With r²SCAN, we obtain for the (110) APB in gallium monophosphide (GaP) (space group F-43m) (after sliding sideways from the ideal structure, under 2% compressive biaxial strain in the plane, repeated every 30 Å) (remark: not checked against measurements) a calculated band gap narrowing of 0.310 eV, a valence band edge relative to the perfect crystal's of 0.237 eV and a conduction band edge relative to the perfect crystal's of -0.073 eV.
Calculations on the I2-type BSF on (0001) in gallium mononitride (GaN) (space group P63mc) (repeated every 52 Å) with r²SCAN (remark: not checked against measurements) yield a calculated band gap narrowing of 0.069 eV, a valence band edge relative to the perfect crystal's of 0.037 eV and a conduction band edge relative to the perfect crystal's of -0.032 eV.
With HSE06 on r²SCAN geometries, we obtain for the (111) coherent twin boundary in indium monoarsenide (InAs) (space group F-43m) (a rotation twin, under 2% compressive biaxial strain in the plane, repeated every 36 Å) (remark: not checked against measurements; a shift away from the gap comes only from the repetition) a calculated band gap narrowing of -0.003 eV, a valence band edge relative to the perfect crystal's of 0.005 eV and a conduction band edge relative to the perfect crystal's of 0.008 eV.
With HSE06 on r²SCAN geometries, we obtain for the intrinsic stacking fault (ISF) on (111) in carborundum (SiC) (space group F-43m) (under 2% compressive biaxial strain in the plane, repeated every 51 Å) (remark: not checked against measurements; a shift away from the gap comes only from the repetition; not converged with the faults' spacing) a calculated band gap narrowing of 0.020 eV, a valence band edge relative to the perfect crystal's of 0.055 eV and a conduction band edge relative to the perfect crystal's of 0.035 eV.
Calculations on the intrinsic stacking fault on (111) in GaAs (space group F-43m) (under 3% compressive strain along the plane's normal, counting the work against that constant stress, repeated every 44 Å) with TASK on r²SCAN geometries (remark: not checked against measurements; a shift away from the gap comes only from the repetition) yield a calculated band gap narrowing of 0.114 eV, a valence band edge relative to the perfect crystal's of -0.010 eV and a conduction band edge relative to the perfect crystal's of -0.124 eV.
Calculations on the (110) APB in indium monoantimonide (InSb) (space group F-43m) (after sliding sideways from the ideal structure, under 2% tensile biaxial strain in the plane, repeated every 30 Å) with r²SCAN (remark: not checked against measurements; a shift away from the gap comes only from the repetition) yield a calculated band gap narrowing of 0.151 eV, a valence band edge relative to the perfect crystal's of 0.315 eV and a conduction band edge relative to the perfect crystal's of 0.164 eV.
Calculations on the extrinsic (extra-plane) stacking fault on (111) in boron nitride (BN) (space group F-43m) (repeated every 52 Å) with TASK on r²SCAN geometries (remark: not checked against measurements; a shift away from the gap comes only from the repetition) yield a calculated band gap narrowing of -0.001 eV, a valence band edge relative to the perfect crystal's of 0.034 eV and a conduction band edge relative to the perfect crystal's of 0.034 eV.
With HSE06 on r²SCAN geometries, we obtain for the (111) coherent twin boundary in zinc monoselenide (ZnSe) (space group F-43m) (a rotation twin, under 2% tensile biaxial strain in the plane, repeated every 36 Å) (remark: not checked against measurements; a shift away from the gap comes only from the repetition) a calculated band gap narrowing of -0.012 eV, a valence band edge relative to the perfect crystal's of -0.005 eV and a conduction band edge relative to the perfect crystal's of 0.007 eV.